Computed values

Task: estimate the r2SCAN with HSE06 band edges result for the P self-interstitial (P_i) in BaSi7P10 (P1, No. 1) (growth conditions giving the lowest defect formation energy) (remark: further charges may be stable).
Answer: defect formation energy at the valence band maximum (q = +3) -0.47 eV, defect formation energy at the valence band maximum (q = +2) 0.14 eV, defect formation energy at the valence band maximum (q = +1) 0.92 eV, defect formation energy at the valence band maximum (q = 0) 2.27 eV and defect formation energy at the valence band maximum (q = -1) 3.72 eV

Q: What does r2SCAN with HSE06 band edges give for the P self-interstitial (P_i) in chalcopyrite SnMgP2 (growth conditions giving the lowest defect formation energy) (remark: further charges may be stable)?
A: The defect formation energy at the valence band maximum (q = +3) is 1.29 eV, the defect formation energy at the valence band maximum (q = +2) is 1.51 eV, the defect formation energy at the valence band maximum (q = +1) is 1.63 eV, the defect formation energy at the valence band maximum (q = 0) is 2.38 eV and the defect formation energy at the valence band maximum (q = -1) is 3.72 eV.